Computed values

We ran r2SCAN+rVV10 on the reaction C4H7O* → C3H7* + CO* at a full inhibitor layer of butanal (bound by butanal → C4H7O* + ½ H2; 5.4 per nm²) on clean (111) facet of Pt (1.67 nm² supercell) (remark: the reference surface relaxed to a lower form) and found that its atoms-in-molecules (AIM) charge of the reacting Pt atom at the transition state is 0.08 e.